DFT results

three-step thermal Rh ALD on Rh(111) (Rh(Me-amd)(CO)₂ → O₂ → H₂) (doses: 10 Pa for 2 s then 100 Pa for 10 s then 100 Pa for 10 s, with 5 s purges, Me-amd: N,N'-dimethylacetamidinate) was studied in a mean-field microkinetic model on optB88-vdW//rev-vdW-DF2 (worse than guessing on published processes) (remark: this model missed its lab check; depends on steps whose barriers are unknown; the model has no sink for the precursor's carbon, so any that stays limits growth; unlimited, CVD-like growth from an endless supply of gas, with solid C favoured), where its net growth per cycle of rhodium at a deposition temperature of 300 °C equals 5.5 atoms/nm² and its net growth per cycle of rhodium at a deposition temperature of 400 °C equals 36 atoms/nm².